Simulation summary

Task: estimate the PBEsol result for Y2Mn3OsSi4 (space group No. 115).
Answer: ΔE_f -0.7 eV/atom

When FePt (CuAuI type, P4/mmm) is measured, the ordered moment is 2.8 μB (for Fe, 300 K, ordered, moment parallel to c, neutron diffraction).
Task: estimate the SCAN result for FePt (iron platinum) (space group No. 166).
Answer: density of states within about 0.2 eV of the Fermi energy 0.724 states/eV per atom, mean carrier speed at the Fermi energy 4.878 10⁵ m/s, spin polarisation near the Fermi level -55.13 %, largest atomic spin magnetic moment 3.081 μB and total-energy difference E − E_P4/mmm 178.9 meV atom⁻¹

Q: What does HSE06+D3 give for C6H8N2O2 (space group No. 14) (at 1 GPa)?
A: The calculated minimum direct band gap is 3.289 eV.

Task: estimate the r2SCAN result for Hf3TiC2S2 (space group P-3m1) (+2.4% biaxial strain in the (0001) plane, other dimensions held) (remark: doubtful: the average over energy may be far from the value at the Fermi level itself, and can even change the other way).
Answer: density of states within about 0.4 eV of the Fermi energy 0.241 states/eV per atom